Within HSE06 hybrid DFT, Mg$_2$Sn$_2$P$_3$As (C2, #5) is found to have an energy of formation of -0.4 eV/atom.
Within r2SCAN+SOC, LaRu$_2$B$_2$ (lanthanum ruthenium boride) (I4/mmm, #139) is found to have an energy of formation of -0.5 eV/atom.
intermetallic Ti$_8$Fe$_3$Ni (P422, #89) was studied in DFT (PBEsol), where its energy of formation equals -0.2 eV/atom.
Within DFT-LDA, Li$_2$Cd$_2$PAs (R3m, #160) is found to have an energy of formation of -0.5 eV/atom.
Within DFT (PBEsol), intermetallic Pd$_2$Au$_2$Zn (I4/mmm, #139) is found to have an energy of formation of -0.3 eV/atom.
CsRbIn2O4 (I-4) was studied in MACE-MPA-0 (machine-learned potential), where its energy of formation equals -1.6 eV/atom.
AgCd$_2$GaSe$_4$ (silver cadmium gallium selenide) (I$\bar{4}$2m, #121) was studied in DFT (PBEsol), where its energy of formation equals -0.5 eV/atom.
Within PET-OMat-S (machine-learned potential), ZrTi2ZnIn2 (I4/mmm) is found to have an energy of formation of -0.2 eV/atom.
Within HSE06 hybrid DFT, intermetallic Fe$_2$Co (Cmmm, #65) is found to have an energy of formation of -0.3 eV/atom.
intermetallic ZrZnAg$_2$ (I$\bar{4}$m2, #119) was studied in PET-OMAD-S (machine-learned potential), where its energy of formation equals -0.1 eV/atom.
Cd5NiO6 (C2/m) was studied in HSE06 hybrid DFT, where its energy of formation equals -1.1 eV/atom.
intermetallic HfAu$_4$ (I4/m, #87) was studied in BEEF-vdW, where its energy of formation equals -0.3 eV/atom.
Within SCAN+rVV10, Ca$_2$LuS$_3$ (calcium lutetium sulfide) (P$\bar{3}$m1, #164) is found to have an energy of formation of -2.4 eV/atom.
Within r2SCAN+D3(BJ)-ATM, ZrGeO$_4$ (C2/m, #12) (remark: doubtful: it includes the strain energy of another functional's geometry) is found to have an energy of formation of -2.7 eV/atom.
Within r2SCAN meta-GGA, intermetallic HfZrNi$_4$Al$_2$ (P$\bar{6}$m2, #187) is found to have an energy of formation of -0.6 eV/atom.
Within HSE06 hybrid DFT, AuAsS (Pnma) (remark: doubtful: it includes the strain energy of another functional's geometry) is found to have an energy of formation of 0.0 eV/atom.
Within AM05, CaPtGeSi$_2$ (I4mm, #107) (remark: doubtful: it includes the strain energy of another functional's geometry) is found to have an energy of formation of -0.7 eV/atom.
intermetallic MgCu$_4$Tl (F$\bar{4}$3m, #216) was studied in rVV10, where its energy of formation equals 0.0 eV/atom.
TaRh (P4/mmm) was studied in MACE-MPA-0 (machine-learned potential), where its energy of formation equals -0.5 eV/atom.
Within MACE-MPA-0 (machine-learned potential), intermetallic TiW$_2$ (P$\bar{3}$m1, #164) is found to have an energy of formation of -0.1 eV/atom.
Within r2SCAN meta-GGA, Hg2Zn3S3Te2 (R3m) is found to have an energy of formation of -0.5 eV/atom.
Within PET-MAD-S 1.6 (machine-learned potential), CsClF$_2$ (Pnnm, #58) is found to have an energy of formation of -1.8 eV/atom.
intermetallic ScTiFe$_4$ (F$\bar{4}$3m, #216) was studied in SevenNet-0 (machine-learned potential), where its energy of formation equals -0.4 eV/atom.
Ag3Co3Se5S (Cm) was studied in DFT (PBEsol), where its energy of formation equals -0.2 eV/atom.
Within RPA@r2SCAN, HfTi3N4 (I4/mmm) is found to have an energy of formation of -1.8 eV/atom.
Within DFT-LDA, Ca8AgPd3 (P422) is found to have an energy of formation of -0.5 eV/atom.
Sn$_2$TiTe$_6$ (tin titanium telluride) (C2/m, #12) was studied in DFT-LDA (remark: doubtful: it includes the strain energy of another functional's geometry), where its energy of formation equals -0.2 eV/atom.
MgRh2AgB (P4/mmm) was studied in TM, where its energy of formation equals -0.2 eV/atom.
intermetallic Pt$_5$Cu$_4$ (I4/mmm, #139) was studied in r2SCAN meta-GGA, where its energy of formation equals -0.1 eV/atom.
Y4SbAs3 (Pm-3m) was studied in HSE06 hybrid DFT (remark: doubtful: it includes the strain energy of another functional's geometry), where its energy of formation equals -1.7 eV/atom.
Cs2SeF2Cl4 (I4/mmm) was studied in r2SCAN meta-GGA, where its energy of formation equals -1.7 eV/atom.
Within HSE06 hybrid DFT, CsSbI$_6$ (R$\bar{3}$m, #166) is found to have an energy of formation of -0.6 eV/atom.